Computed values

When Sr2MgWO6 (space group P4/mbm) is calculated with PBEsol, the volume is 12.6 Å³ per atom.
We ran PBEsol on SnGe2SeTe2 (space group P3m1) and found that its mean electron mass is 0.18 electron masses.